- Fr2HgF2Cl2 [I4/mmm], (001) surface, 8.0 Å film: DFT (r2SCAN) electron affinity (EA) 2.80 eV
- BaCaCdPAs (110) surface [Cmc2₁, orthorhombic], 12.7 Å film: DFT (PBEsol) electron affinity (EA) 2.11 eV
- In₅Al₃As₂Sb₆ [Pm, monoclinic], Te_As (next to 3 Al and 1 In), 1 in 4: SG4 (remark: doubtful) energy of substitution 0.34 eV
- RbPdF6 [R-3m], (11-20) surface, 3.9 Å film: hybrid DFT (HSE06) computed bandgap energy 0.00 eV
- BaZn₂AsSb (100) surface [P4/nmm, tetragonal], 7.3 Å film: optB88-vdW electronic density of states near the Fermi level (within about 0.2 eV) 0.397 states/eV per atom
- Ag₂Cu₃ (001) surface [I4/mmm, tetragonal], 8.7 Å film: DFT (PBEsol) E_surf 1.09 J m⁻²
- Sc₂OS₂ [P4/nmm, tetragonal]: DFT-LDA electronic density of states near the Fermi level (within about 0.4 eV) 0.214 states/eV per atom
- 1T-palladium ditelluride, Be_Pd, 1 in 9: DFT (r2SCAN) energy of substitution 1.17 eV